Simulation summary

amorphous SiO2 with 4.1 OH per nm², reaction O-H* + SiMe3(NEt2) → O-SiMe3* + HNEt2 (SiMe3(NEt2) = (diethylamino)trimethylsilane), 1.45 nm² cell, gas at 10 Pa by transition-state theory on optB88-vdW//r2SCAN+rVV10 (remark: r2SCAN+rVV10 missed its lab check on sticking probabilities; one patch of a glass that a learned potential made; the adsorbed and transition states count from slightly different forms of the surface; the reference surface relaxed to a lower form; the slab has a lower form) => Arrhenius activation energy at 250 °C, relative to the adsorbed state 0.43 eV, decadic logarithm of the rate coefficient in s⁻¹ for reaction out of the adsorbed state at 250 °C 7.5
bare W(110), reaction [C6H17NSi2]H* + Hf(NMe2)4 → [C6H17NSi2]Hf(NMe2)3* + HNMe2 (Hf(NMe2)4 = tetrakis(dimethylamido)hafnium) at a full inhibitor layer of hexamethyldisilazane (bound by SiMe3(NHSiMe3) → Si2C6H18N* + ½ H2; 2.0 per nm²), 1.48 nm² cell, gas at 10 Pa by transition-state theory on rev-vdW-DF2//r2SCAN+rVV10 (remark: not checked against measurements; with estimated vibrations) => Arrhenius activation energy at 250 °C, relative to the adsorbed state 0.67 eV, decadic logarithm of the rate coefficient in s⁻¹ for reaction out of the adsorbed state at 250 °C 2.1, log10 of the reverse rate constant in s⁻¹ at 250 °C 5.2, log10 γ (γ = reaction probability per collision) at 250 °C -12.8
amorphous Si3N4 with surface densities of 4.3 NH2 and 4.3 NH per nm², reaction N-H* + HfCl4 → N-HfCl3* + HCl at a full inhibitor layer of hexafluoroacetylacetone (enol) (bound by Hhfac + NH2* → C5HO2F6* + NH3; 1.7 per nm²), less one molecule per cell,, 1.16 nm² supercell, gas pressure 10 Pa by transition-state theory on ωB97M-V//r2SCAN+rVV10 (remark: not checked against measurements; an unconfirmed saddle; its edge-sharing tetrahedra may be unusually reactive; one patch of a glass that a learned potential made; the slab has a lower form; with estimated vibrations) => Arrhenius activation energy at 250 °C, relative to the adsorbed state 1.34 eV, decadic logarithm of the rate coefficient in s⁻¹ for reaction out of the adsorbed state at 250 °C 0.2, log10 γ (γ = reaction probability per collision) at 250 °C 0.0